Hf2SnSb3 (No. 115) was studied in LDA, where its formation energy equals -0.41 eV/atom.